Computed values

Crystal  Space group  System  Method  Average electron effective mass [m_e]
Al1 Ba1 H1 Si1  No. 156  biaxially strained by +1% in the (0001) plane  DFT-PBE  0.28
Al3 N4 Sc1  No. 221  -  DFT (LDA)  0.39
Ge3 N8 Sn3  No. 174  -  DFT-PBEsol  0.16
Mo3 O12 W1  No. 6  +1.2% [100] uniaxial strain  DFT-PBEsol  0.99